First-principles data

rev-vdW-DF2 run on reaction MoO2I2(g) → Mo(s) + I2(g) + O2(g) (remark: this method missed its lab check, putting depositions too far uphill) finished: electronic reaction energy = 5.44 eV, reaction free energy with each gas at 1 bar (200 °C) = 4.85 eV, reaction free energy with each gas at 1 bar (300 °C) = 4.74 eV, reaction free energy with each gas at 1 bar (400 °C) = 4.62 eV
HSE06 run on MgO, oxygen-site fluorine paired with magnesium-site titanium, charge +1, spin 1, about C4v symmetry, nucleus: Ti with 5 O at 2.13 to 2.16 Å and 1 F at 2.24 Å, part of the defect and with the most spin (remark: transition-metal guests' couplings missed their lab check; much of the isotropic part may be the PAW potential's error; the orbital term is left out, and may be large) finished: isotropic ⁴⁷Ti hyperfine coupling a = 40.9 MHz
HSE06-D3(BJ)//r2SCAN+rVV10 run on six-coordinate site of α-AlF₃(01-12), reaction Al* + F* + Ga(NMe2)3(g) → Al(NMe2)* + GaF(NMe2)2(g) at a top Al atom (originally bonded to 6 F), 1.92 nm² surface cell (remark: not checked against measurements) finished: reaction energy of the ligand's uptake = 0.45 eV
RPBE run on diffusion of the pair of substitutional Cu and a vacancy on Al sites along the Σ5 (310)[001] symmetric tilt grain boundary in CsCl-type RhAl (remark: not checked against measurements) finished: segregation energy from the same defect in bulk RhAl (negative if bound) = -0.23 eV
PBEsol run on Zn at the Σ3 (112)[1-10] symmetric tilt grain boundary in fcc Ir, 1.38 solute atoms per nm² (remark: the same calculation in r2SCAN missed its lab check) finished: segregation energy from its most stable site in bulk Ir (negative if bound) (most stable site) = -0.15 eV
r2SCAN+rVV10 run on zinc-doped ZrO₂, antipolar orthorhombic phase (Pbca), 3.12% of cation sites doped, 1.56% of oxygen sites vacant as compensation, epitaxial constraint: polar phase (111), biaxial strain -2%, orientation of lowest energy for this phase, 1 SQS, Zr₃₁ZnO₆₃ finished: volume per cation site = 33.04 Å³, mean in-plane stress (positive if tensile) = -6.3 GPa
optB88-vdW//rev-vdW-DF2 run on step from cyclo[CCH(O)CH₂CH₂CHCHCH₂CH₂]* and O* (initial state) to cyclo[CCH(O)CH₂CH₂CCHCH₂CH₂]* and OH* (final state) on the Rh(100) facet (remark: not checked against measurements) finished: reaction energy (each species adsorbed separately) = -0.30 eV
r2SCAN+rVV10 run on normal Ga-O bond near the interface of a-SiO₂ on beta-Ga₂O₃(-201), 0.0 Å into the β-Ga2O3 from interface 1, total charge 0, reaction: Ga-O + HF → Ga-F + H-O (remark: one path at one site in one model; may include a change elsewhere in the stack; not checked against measurements) finished: energy of the initial state relative to the neutral site alone and HF in the gas = -0.13 eV, energy of the final state relative to the neutral site alone and HF in the gas = -0.02 eV
rev-vdW-DF2 run on gaseous W(C12H21N2)2(NtBu)O (C12H21N2 has SMILES Cc1c(C(C)(C)C)n[n-]c1C(C)(C)C), from the crystal with space group P-1, Z = 4 per primitive cell, hypothetical packing taken from the Mo analogue finished: dipole moment = 3.38 D, mean W-O bond length = 1.741 Å, mean W-N bond length = 2.078 Å
LAK on r2SCAN geometries run on amorphous In-Ga-Zn oxide (In:Ga:Zn = 4:1:1), O atom (bonded to 3 In; to 4 In without the defect; 3.20 Å from the defect) at an O vacancy holding two H (charge +2; as one H on metal and a hydroxyl; the missing O was bonded to 3 In; nearest metals In at 2.1 Å, In at 2.1 Å, In at 2.2 Å, In at 3.0 Å and In at 3.5 Å) (remark: such values missed their lab check; a learned potential made the glass; the structure isn't a minimum in HSE06) finished: quadrupole coupling C_Q of ¹⁷O = 3.45 MHz
one-shot HSE06 on r2SCAN+rVV10 orbitals and geometries run on self-supporting (101)-cut sheet of tetragonal anatase (I41/amd) TiO₂ made up of 6 layers of cations, 2×1, bare, 1 Ce for Ti per cell (39 Å²), dopants in the topmost cation layer (remark: not checked against measurements) finished: solution energy (taking up fluorite CeO2 and giving off rutile TiO2) = 0.952 eV per Ce
rev-vdW-DF2 run on solid Cr(C12H13)2 (C12H13 has SMILES Cc1cc2c(C)ccc(C)[c-]2c1), molecular crystal, space group P21/c, 6 formula units per primitive cell (remark: this method missed its lab check on differences between like compounds; this functional's sublimation energies depend on the pseudopotentials) finished: static sublimation energy (no vibrations) = 130.1 kJ/mol, sublimation enthalpy at 298 K (estimated as the static energy minus 2RT) = 125.1 kJ/mol, energy to separate the crystal into unrelaxed molecules = 134.2 kJ/mol, energy change of a free molecule on relaxing from its shape in the crystal = -4.1 kJ/mol
PBEsol run on La-doped tetragonal (P42/nmc) Hf₀.₂₅Zr₀.₇₅O₂ with La on 6.25% of cation sites and compensating vacancies on 1.56% of O sites, σ = 0, single SQS configuration, Zr₂₃Hf₇La₂O₆₃ (remark: the same calculation in r2SCAN+rVV10 missed its lab check) finished: energy relative to the polar Pca21 phase = 8.8 meV per formula unit
LDA run on perovskite SrTiO₃ with 4 Sr replaced by Nd and 4 Ti by Al in a supercell of 8 formula units, disorder modeled by one SQS, zero external stress, Cc space group, a ≤ b ≤ c in pseudocubic notation (remark: not checked against measurements) finished: lattice constant a = 3.767 Å, lattice constant b = 3.795 Å, lattice constant c = 3.795 Å, volume per formula unit = 54.25 Å³, mean bond angle at the anions that join octahedra = 165.2 degrees, largest deviation of a cell angle from 90° = 0.4 degrees
r2SCAN+rVV10 run on a-Al₃O₃N, reaction Al-N + H2 → Al-H + H-N of one molecule with one Al-N bond, search over bonds of this kind, lowest result (remark: barely checked against measurements; a learned potential made the glass; probably about 0.2 eV too low, to judge by coupled cluster on molecules; the search is unsure in glasses with a metal) finished: transition-state energy (relative to the free gas and the empty glass) = 1.23 eV
optB88-vdW on rev-vdW-DF2 geometries run on pristine (111) facet of Ni, ordered monolayer of the alkyne C8H6 (R-C≡CH → RCC* + ½ H2, R = phenyl), molecules packed at 3.85 per nm², 2 to a cell (remark: not checked against measurements; uncertain by about 0.2 μB) finished: change in the ferromagnetic slab's spin moment on coating = -1.5 μB per molecule
CCSD(T)//ωB97X-D3(BJ) run on the gas-phase dissociation SeMe(tBu) → SeMe + tBu (remark: not checked against measurements) finished: bond dissociation energy at 0 K = 2.55 eV
PBE0-D3(BJ)//ωB97X-D3(BJ) run on gas-phase formation of ZrF₂I₂ and HF from ZrF₃I and HI by protonolysis (remark: the same calculation in ωB97M-V missed its lab check on transition metals' reaction enthalpies) finished: reaction enthalpy at 298 K = 30.6 kJ/mol
PBEsol run on polar Pca2₁ HfO₂ with anion-site N at 3.12% and charge-compensating O vacancies at 1.56% of the O sites, (001) film at 0% biaxial strain, Hf32O61N2 cell, lowest unconstrained path found for polarization reversal in 32 formula units (remark: not checked against measurements; the path passes a structure below both polar states) finished: switching barrier = 40.0 meV per formula unit
HSE06 run on monoclinic HfO₂, hafnium-site indium paired with hafnium-site zirconium, charge 0, spin 1/2, about C1 symmetry, nucleus: O with 2 Hf at 2.07 to 2.11 Å, 1 O at 2.33 Å and 1 In at 2.49 Å, with the most spin finished: principal ¹⁷O hyperfine value (smallest in size) = 49.6 MHz, principal ¹⁷O hyperfine value (middle in size) = 51.3 MHz, principal ¹⁷O hyperfine value (largest in size) = -246 MHz, core-polarization part of the isotropic ¹⁷O hyperfine coupling = 84.6 MHz
PBEsol ΔSCF on r2SCAN+rVV10 geometries run on bare (010) surface of NiSi (space group Pnma, b < a and b < c), F atom (bonded to Si of the surface) of reacted hexafluorobutadiene (split into C4F5 (on Ni and Si) and F (on Si)), adsorbate coverage of 0.89 per nm² (remark: not checked against measurements; the thin slab distorts; the surface is metastable, as it has a lower form; other products may be lower) finished: core-level F 1s binding-energy shift (relative to F bonded to C in gaseous C4F6, F-C 1.35 Å, after adding the adsorbate-free surface's work function) = -3.98 eV
PBEsol ΔSCF on r2SCAN+rVV10 geometries run on (101) face of alpha-cristobalite SiO₂ carrying 4.9 hydroxyls per square nanometre as single silanols, C atom (in C16H41N4Nb; bonded to 2 H, N and C; C-N 1.50 Å, C-C 1.51 Å) of reacted Nb(NtBu)(NEt2)3 (turned into C16H41N4Nb (with H2 from the slab, on O)), adsorbate coverage of 0.61 per nm² (remark: not checked against measurements; other products may be lower) finished: core-level C 1s binding-energy shift (relative to C bonded to 2 H, N and C in gaseous Nb(NtBu)(NEt2)3, a mean over 6 such atoms) = -0.03 eV
ωB97X-D3(BJ) run on TS of the protolysis SiH(CH₃)₃(g) + HBr(g) → SiBr(CH₃)₃(g) + H₂(g), singlet reaction channel finished: H-H distance (forming bond) = 0.85 Å, H-H Mayer bond order (forming bond) = 0.56
ωB97M-V/SMD//B3LYP-D4 with 12 explicit outer waters run on the aqueous equilibrium [Pd(C3H4N2)(H2O)3]²⁺ + C3H4N2 ⇌ [Pd(C3H4N2)2(H2O)2]²⁺ + H2O, ligand, in any protonation state: pyrazole (remark: this method missed its lab check; the method's mean absolute error on like measurements is 2.5 log units) finished: log10 of the binding constant at 25 °C = 9.3, standard Gibbs energy of reaction at 25 °C = -52.9 kJ/mol
r2SCAN+rVV10 run on hydroxylated α-Al2O3(0001), with 15.3 bridging OH per nm², band of the O-H stretch of weakly hydrogen-bonded OH bonded to two Al (2 modes per cell) at the reacting site after the step O-H* + HfCl4 → O-HfCl3* + HCl, 1.4 nm² cell (remark: such values missed their lab check in r2SCAN+rVV10; the product may have lower forms) finished: harmonic wavenumber (intensity-weighted mean) = 3732 cm-1, harmonic wavenumber with D in place of H = 2717 cm-1
optB88-vdW on rev-vdW-DF2 geometries run on bare θ-TaN(0001), ending in Ta, ordered monolayer of the carboxylic acid C5H10O2 (R-COOH → RCOO* + ½ H2, R = butyl), 4.48 molecules per nm², 1 per cell (remark: not checked against measurements; noisy by about 0.05 eV) finished: work function of the uncoated surface = 5.27 eV
r2SCAN run on GaN, gallium-site beryllium paired with gallium-site beryllium, charge -1, Cs symmetry, local vibrational mode: the 6th highest of 9, in a phonon gap finished: share of the mode's kinetic energy (on the defect's Be with the longer distance to its nearest N) = 0.29, share of the mode's kinetic energy (on an N 1.77 Å from the defect's Be) = 0.15, share of the mode's kinetic energy (on an N 1.84 Å from the defect's Be) = 0.12, share of the mode's kinetic energy (on an N 1.80 Å from the defect's Be) = 0.11, share of the mode's kinetic energy (on an N 1.81 Å from the defect's Be) = 0.10, angle of the motion from the c axis (for the defect's Be with the longer distance to its nearest N) = 47 degrees
RPBE run on Fe3/Cu(111), lowest-energy structure found, unreacted with the surface (remark: the same calculation in r2SCAN+rVV10 missed its lab check) finished: binding energy per atom against isolated adatoms (positive if bound) = 0.62 eV, energy to detach one atom as an isolated adatom = 1.23 eV, energy per atom relative to the bulk metal = 1.29 eV, binding energy per atom against free atoms (positive if bound) = 2.98 eV
r2SCAN-D4/SMD//B3LYP-D4 run on Hf-O bond cleavage in the Hf(OH)₃-OZr(OH)₃ cluster model of doped or mixed HfO₂ by HCl in aqueous solution, extra explicit H2O: 3, etchant: 1 mol/L, preassociated, pathway: metal binds incoming ligand first (remark: this method missed its lab check; includes the metal's uptake of water; the metal may hold too few waters; forms with a further bridge, which can be much lower, were left out) finished: Gibbs energy of the second transition state relative to the separated reactants (Hf-O breaks, 25 °C) = -67.2 kJ/mol
HSE06 run on O vacancy in the vicinity of the a-SiO₂/a-HfO₂ interface (model no. 2), 2.6 Å into the amorphous HfO2 from interface 1, total charge 0, reaction: the O vacancy + H2 → 2 H on its cations (remark: one path at one site in one model; the products have a lower arrangement; not checked against measurements) finished: reverse barrier = 2.48 eV, reaction energy (final less initial state) = -1.86 eV
r2SCAN ΔSCF on r2SCAN+rVV10 geometries run on β-Si3N4(10-10) with 4.5 NH2 and 4.5 NH per nm², C atom (bonded to 2 H, C and Zn; one of 2 alike) of intact adsorbed ZnEt2, coverage 0.76 per nm² (remark: not checked against measurements) finished: core-level C 1s binding-energy shift (relative to C bonded to 2 H, C and Zn in gaseous ZnEt2) = -1.80 eV, initial-state part of the C 1s shift (relative to C bonded to 2 H, C and Zn in gaseous ZnEt2) = -0.70 eV, final-state (screening) part of the C 1s shift (relative to C bonded to 2 H, C and Zn in gaseous ZnEt2) = -1.10 eV
r2SCAN+rVV10 run on perovskite-type SrHfO₃ in which tin replaces 6 of the hafnium atoms in 8 formula units, one special quasirandom structure relaxed to zero stress, space group P-1, pseudocubic a ≤ b ≤ c (remark: not checked against measurements) finished: lattice constant a = 4.041 Å, lattice constant b = 4.047 Å, lattice constant c = 4.054 Å, volume per formula unit = 66.30 Å³, mean bond angle at the anions that join octahedra = 158.3 degrees, largest deviation of a cell angle from 90° = 0.1 degrees